DFT results

According to optB88-vdW, TiMoN2 (R-3m, #166) has a density of states within about 0.2 eV of the Fermi level of 0.562 states/eV per atom and a mean Fermi velocity of 5.164 10⁵ m/s.